DFT results

tetragonal Hf2FeCo (P4/mmm) by r2SCAN meta-GGA => bare intraband plasma frequency ħω_p 4.81 eV, minimum principal-axis bare plasma energy ħω_p,min 4.66 eV, lowest plasmon energy 18.68 eV, percentage of solar radiation absorbed by an opaque slab 49 %, luminous transmittance of a 10 nm thick film 23 %, hyperbolic bandwidth 0.00 eV
hexagonal Fe3Sn2Ge (P6/mmm) by r2SCAN meta-GGA => magnetization M 1.19 Bohr magnetons per atom
rhombohedral AgGa2Al2 (R-3m) by r2SCAN meta-GGA => average QTAIM atomic volume of Ag 19.0 Å^3, average QTAIM atomic volume of Ga 18.1 Å^3, average QTAIM atomic volume of Al 14.7 Å^3
BaLaAgTeSe2 (Cmcm) by HSE06 hybrid DFT => computed minimum direct energy gap 2.08 eV, computed band gap with SOC 1.78 eV, computed Eg^dir (with SOC) 1.91 eV
NdMn6Sn6 (Immm) by r2SCAN meta-GGA => total ms (with SOC, excl. 4f) 2.25 μB per formula unit
monoclinic CaN2 (C2/c) by r2SCAN meta-GGA => N quadrupolar coupling magnitude 0.440 MHz, max. NQR freq. (N) 0.359 MHz
orthorhombic Mg5Ag2Ga (Pbam) by r2SCAN meta-GGA => bulk resistivity times mean free path along the axis where the product is largest 18.3 ×10⁻¹⁶ Ω m²
tetragonal YNi2Si2 (P4/nmm) by r2SCAN meta-GGA => volume-normalized absorption cross section of a small nanosphere in water (400–700 nm) 20 μm²/μm³, volume-normalized absorption cross section of a small nanosphere in water (700–1350 nm) 7.5 μm²/μm³